Computed values

- Co2GeMn (Fm-3m): DFT-PBEsol density of states within about 0.4 eV of the Fermi level 0.412 states/eV per atom, spin polarisation near the Fermi level 62.45 %, largest spin moment on one atom 2.983 μB [experiment: ordered moment 3.61 μB (for Mn, spin moment, neutron scattering)]
- hexagonal tungsten mononitride (P-6m2), O_N defect, 12.5% O doping, +0.8% biaxial strain in the (0001) plane: LAK density of states within about 0.4 eV of the Fermi level 0.446 states/eV per atom
- TiNb2MoSi8 (C222), neutral Nb vacancy, 24-atom cell: DFT-PBEsol density of states within about 0.4 eV of the Fermi level 0.345 states/eV per atom
- ordered W0.25Mo0.75N (P-3m1): DFT (LDA) density of states within about 0.4 eV of the Fermi level 0.383 states/eV per atom
- Ba3N (P6_3/mcm), Sr_Ba defect, 1 in every 18 substituted: AM05 density of states within about 0.4 eV of the Fermi level 0.861 states/eV per atom
- CdSiAs2 (R3m): DFT-PBEsol density of states within about 0.4 eV of the Fermi level 0.301 states/eV per atom
- MgNiO2 (P4/mmm): DFT-PBEsol density of states within about 0.4 eV of the Fermi level 0.434 states/eV per atom, spin polarisation near the Fermi level -8.50 %, energy of mixing from MgO and NiO in the Fm-3m structure -32.54 meV/atom
- As2Ni4Zr (P4_2/mnm): DFT (r2SCAN) density of states within about 0.4 eV of the Fermi level 0.690 states/eV per atom